Computed values

bare (111)-oriented copper surface, C atom (bonded to 2 H, N and C; one of 2 alike) of intact adsorbed trimethyl(pyrrolidino)silane, coverage 0.67 per nm² / r²SCAN+rVV10 / interatomic distance between bonded C and H atoms: 1.10 Å / interatomic distance between bonded C and N atoms: 1.51 Å / d_C-C: 1.52 Å / height h above the top non-H atom of the adsorbate-free slab: 3.0 Å
Pd adsorbed on free-standing monolayer 1T-ZrS2 / r²SCAN+rVV10 with spin–orbit coupling (remark: depends on the cell's size; such values missed their lab check) / charge-state transition level (2+/1+) referenced to the VBM: -0.32 eV / charge-state transition level (2+/1+) under the CBM: 1.82 eV / Fermi-level position of the +2/+1 charge-state transition, with the vacuum level as zero: -7.08 eV
In2O3 in non-crystalline form, reaction In-O + H2 → In-H + H-O of one molecule with one In-O bond, at one 2.11 Å bond picked as typical, with the attacked In bonded to 5 O, and the leaving O to 4 In at angles of 99°, 117° and 126° to the bond / r²SCAN+rVV10 (remark: a learned potential made the glass; reducing the cations instead may be far more favourable) / calculated Eg (Γ point, TS): 1.24 eV / calculated Γ-point band gap of the product supercell: 1.35 eV
reaction Mo((CH3)3CNH2)((CH3)3CN)(NH)* → Mo((CH3)3CN)(NH)* + (CH3)3CNH2* on Mo/N-terminated β-Mo2N(001) / rev-vdW-DF2 / length of the breaking Mo-N bond in the transition state: 3.16 Å / imaginary frequency of the transition state (magnitude, rigid slab): 83 cm-1 / Q_ads^TS (Bader, net): -0.81 e / zero-point energy correction to the forward activation energy: -0.10 eV
individual Au atom on an uncovered InAs(110) substrate / transition-state theory on HSE06//r²SCAN+rVV10 with r²SCAN+rVV10's prefactor (remark: the same calculation in r2SCAN+rVV10 missed its lab check on barriers; the adatom is metastable, as it's lower once it enters or rearranges the surface; the program warned about an electronic state) / hopping rate per path in the easiest direction at 25 °C: 5.5e+09 s⁻¹ / hopping rate per path in the easiest direction at 100 °C: 1.6e+10 s⁻¹ / hopping rate per path in the easiest direction at 250 °C: 5.5e+10 s⁻¹
amorphous multicomponent oxide with In, Ga and Zn cations in a mole ratio of 4:2:3, metal with a share of the trapped electrons at an O vacancy (charge 0) / HSE06 ΔSCF on r²SCAN geometries (remark: not checked against measurements; a learned potential made the glass; some sites may ionize in a larger cell; some sites include a lasting rearrangement of the glass) / ΔEB(In 3d) relative to the In average in the defect-free film (mean of 24 sites where the atom is In): -0.38 eV / In 3d XPS binding-energy shift from the element's average in the defect-free film (lowest of 24 sites occupied by In): -1.06 eV / shift in In 3d core-electron binding energy (ΔCEBE) from the In average of the film without defects, maximum of 24 indium sites: 0.08 eV / 1-standard-deviation spread of the In 3d XPS chemical shift over the 24 sites at which that atom is indium: 0.27 eV / mean In 3d core-level binding-energy shift over the 4 sites bonded to 3 O (relative to the In mean in the defect-free film): -0.24 eV / mean In 3d core-level binding-energy shift over the 13 sites bonded to 4 O (relative to the In mean in the defect-free film): -0.38 eV
Sb at the coincidence interface of Cu(111) with Ru(0001), most stable site, one solute atom per 0.72 nm², matched at 13:12 surface cells, rotated by 16.1°, Ru strained by -2.7% and -2.7% / DFT (r2SCAN) (remark: an idealized interface, with no sites tried inside the Ru) / shortest Sb–Cu interatomic distance involving the solute: 2.51 Å / shortest Sb–Ru interatomic distance involving the solute: 2.62 Å / Bader charge on the Sb solute atom: 0.17 e / Voronoi polyhedral volume of the Sb solute atom: 13.4 Å³
amorphous Ga-Zn oxide (Ga:Zn = 2:1), Ga atom (neighbours O at 1.84, 1.89, 1.91 and 1.94 Å; nearest metal Zn at 2.98 Å; 4.87 Å from the defect) at an O vacancy (charge +1; the missing O was bonded to 2 Ga and 1 Zn; nearest metals Ga at 1.9 Å, Zn at 2.5 Å, Zn at 2.9 Å, Ga at 3.2 Å and Ga at 3.5 Å) / HSE06 on r²SCAN geometries (remark: not checked against measurements; a learned potential made the glass; this method's Ga and In couplings were 30 to 70% too small in two measured radicals; the isotropic part lacks core polarization; this form is never the stable one in HSE06) / isotropic ⁶⁹Ga hyperfine interaction A_iso: 58.9 MHz / smallest-magnitude principal value of the ⁶⁹Ga hyperfine tensor: 56.5 MHz / intermediate-magnitude principal component of the gallium-69 hyperfine interaction: 56.8 MHz / ⁶⁹Ga hyperfine tensor eigenvalue of greatest magnitude: 63.3 MHz
Zr (space group P63/mmc), one carbon atom captured by a single vacancy, C next to 6 Zr / r²SCAN+rVV10 on rescaled r²SCAN geometries (remark: not checked against measurements; a site further from the vacancy may bind it more) / vacancy trapping energy of interstitial carbon neglecting zero-point energy (positive when trapping is favorable): -0.07 eV / energy released when the vacancy captures an interstitial C atom (positive if exothermic, with r²SCAN zero-point correction): -0.07 eV
InGaAs2, knocked-on gallium atom, CuAu-ordered zinc blende structure, bonded to 4 As, 144-atom cell at 0 K, kicked about 3° off [100], 51° from pointing at a bonded neighbour, on a line that passes 1.9 Å from the As atom 4.5 Å ahead, one trajectory after a recoil of 17.2 eV / r²SCAN molecular dynamics / time of maximum potential energy: 193.7 fs / displacement of the primary knock-on atom from its lattice site at maximum potential energy: 4.73 Å / minimum As–As distance reached in the cell: 2.97 Å / d_min(As–Ga) reached in the cell: 2.02 Å / d_min(As–In) reached in the cell: 2.28 Å / minimum Ga–Ga distance reached in the cell: 1.95 Å
B_Si at the coincidence-site interface between C54 TiSi2(001) and bcc-Ta(110), one solute atom per 1.18 nm², matched at 6:15 surface cells, rotated by 10.7°, Ta strained by 1.6% and 0.2%, with a the shortest axis and c the longest / DFT (r2SCAN) (remark: this method missed its lab check; an idealized interface, with no sites tried inside the Ta; may depend strongly on the coverage; the conductor would break within itself first) / Rice-Wang embrittlement energy per solute atom, signed negative for embrittlers and positive for cohesion enhancers, solute ending up on the TiSi2 fracture surface: -0.35 eV / change in interfacial work of separation ΔW_sep per area, solute on the TiSi2 side after fracture: -0.05 J m-2
the gas-phase protolysis Ir(acac)(CO)2 + CH3CH(CH3)OH → Ir(CH3CH(CH3)O)(CO)2 + Hacac, Hacac: acetylacetone (enol), acac: acetylacetonate / r²SCAN-D4//ωB97X-D3(BJ) (remark: the same calculation in ωB97M-V missed its lab check on transition metals' reaction enthalpies) / reaction enthalpy ΔHr (298 K): 126.2 kJ/mol
amorphous In-Zn-O with In:Zn = 2:1, O atom (neighbours In at 2.04 Å (which has 4 O), In at 2.10 Å (5 O), In at 2.34 Å (5 O), In at 2.47 Å (6 O); 2.39 Å from the defect) at an O vacancy (charge +2; the missing O was bonded to 3 In and 1 Zn; nearest metals In at 2.3 Å, In at 2.3 Å, In at 2.6 Å, Zn at 2.7 Å and In at 3.3 Å), 1 eV broadening, energy scale calibrated to ZnO's measured peak / LAK with a full core hole on r²SCAN geometries (remark: such values missed their lab check; a learned potential made the glass; includes a lasting rearrangement of the glass) / onset energy of the oxygen K-edge NEXAFS spectrum at the 0.25 Mb level: 531.37 eV / intensity-weighted mean energy of the O K-edge absorption (528–548 eV): 538.21 eV / O K-edge XANES peak energy (peak 1 of 3): 533.4 eV / energy position of oxygen K-edge XANES peak 2 of 3: 536.7 eV / oxygen K-edge NEXAFS peak position (3rd peak out of 3): 547.1 eV
OsAl (space group Pm-3m), K diffusion by exchange with a vacancy, on Os's site, paired with a vacancy of Os / optB86b-vdW on r²SCAN geometries (remark: not checked against measurements) / Eb(solute–vacancy), with Eb > 0 for attraction: 0.68 eV
amorphous multicomponent oxide with In, Ga and Zn cations in a mole ratio of 2:1:2, In atom (bonded to 6 O at 2.10 to 2.50 Å), defect-free, quenched sample 7 / LAK on r²SCAN geometries (remark: such values missed their lab check, which had only other elements; a learned potential made the glass; the sign means little, as η is near 1) / QCC C_Q for In-115: 143 MHz
Rh(111) slab, initially bare, with O surface coverage of 24.1 atoms per square nanometre, reaction H2O(g) → O(surface) + H2(g), 0.75 nm² cell / RPBE//r²SCAN+rVV10 (remark: r2SCAN+rVV10 missed its lab check; a rebuilt layer, which a real surface needn't reach; r2SCAN+rVV10's magnetism here may be an artefact) / average ΔE of reaction over the coverage range from zero to the present coverage: 1.56 eV
(111) surface of iridium with 25% of its fcc hollows occupied by oxygen in a 2×2 superstructure, Cr atom (in C4CrO4; bonded to 4 C, and to 3 Ir of the surface) of reacted Cr(CO)6 (split into C4CrO4 (on Ir), CO2 (with O from the slab, with no bond to the surface) and CO (on Ir)), coverage 0.98 per nm² / RPBE ΔSCF on r²SCAN+rVV10 geometries (remark: its lab check passed, but had no case like this; its calibration, in a metal, may not carry over; other products may be lower; less sure for a transition metal in a compound) / Cr 2p3/2 binding energy (referenced to the Fermi level, calibrated to one measured line): 574.12 eV
hydroxylated anatase TiO2(001), with 4.7 terminal OH per nm², surface O atom (bonded to Ti, and to Ti of the adsorbate; 0.5 Å below the adsorbate-free surface's top heavy atom) beside the adsorbed product of the step O-H* + TiBr4 → O-TiBr3* + HBr, coverage 0.78 per nm² / r²SCAN+rVV10 (remark: the real surface's full reconstruction is left out; the product may have lower forms) / interatomic distance between bonded O and Ti atoms: 1.82 Å / O–Ti bond length to the adsorbate: 1.80 Å
amorphous In-Zn-O with In:Zn = 1:1, O atom (bonded to 2 In and 2 Zn; 3.07 Å from the defect) at interstitial H (charge -1; as a hydroxyl; nearest metals Zn at 2.5 Å, Zn at 2.7 Å, In at 2.8 Å, In at 2.8 Å and In at 3.0 Å) / LAK on r²SCAN geometries (remark: such values missed their lab check; a learned potential made the glass; it may ionize in a larger cell; metals trap two of the electrons, and in HSE06 such forms are almost never as stable as charge +1) / C_Q (e²qQ/h) of ¹⁷O: -2.01 MHz
Co atom inserted into amorphous TiSi2O6, charge -1, Fermi level at mid-gap, mean over cells' lowest sites / DD-PBE0 on r²SCAN geometries (remark: not checked against measurements; a learned potential made the glass; an electronic state is unsure; charge or spin leaves the guest in some cells; this method may prefer other sites) / dissolution energy with respect to a free Co atom: 0.84 eV
(001) silicon with a Si4O5N2 overlayer, Si dangling bond (backed by three Si, a model of the Pb1 centre) with Al in place of the Si near the interface, 1.1 Å into the Si from interface 2 / DFT (r2SCAN) (remark: one site in one model; shallow levels aren't counted) / preferred charge state for a Fermi level at the Si valence-band edge: 2 e / most stable charge state for a Fermi level at the Si conduction-band edge: 0.00 e
monoclinic ZrO2 (space group P21/c), La on Zr's site next to a vacancy of O, charge -2, spin 1/2, on the O site with 3 Zr at a mean 2.09 Å, about C1 symmetry, nucleus: Zr with 7 O at 2.11 to 2.26 Å, 3.27 Å from the atom with the most spin / DD-PBE0 on HSE06 geometries (remark: hardly checked against measurements for such a metal; much of the isotropic part may be the PAW potential's error; the isotropic part is numerically unsure by about 3 MHz; the orbital term is left out, and may be large; the isotropic part lacks core polarization) / a_iso(⁹¹Zr): 24.4 MHz
bare surface of amorphous InGaZnO4, band of the Al-O stretch of O bonded to Al and two Zn (one mode per cell) at the reacting site after the step AlMe2* → AlMe* + Me* (earlier: AlMe3 monomer dissociates at its bond to Me), 1.2 nm² cell / rev-vdW-DF2 (remark: such values missed their lab check in r2SCAN+rVV10; one small patch, and a learned potential made the glass; the product may have lower forms) / harmonic vibrational frequency: 808 cm-1
intermediate in the aqueous oxidation of the Si-H bond of Si(OSiH3)2(SiH3)-H (a cluster model of silicon's native oxide) by H2O2 with F⁻, 3 further explicit waters, etchant at 1 mol/L, its parts already together, multistep oxidation; at this point: adduct / B3LYP-D4/C-PCM / interatomic distance r(Si-H) for the bond to the departing group: 1.484 Å